Simulation summary

| Compound | Space group | Theory | Elastic constant C44 [GPa] |
|---|---|---|---|
| VAlBi | P3112 | SevenNet-0 (machine-learned potential) | 8.68 |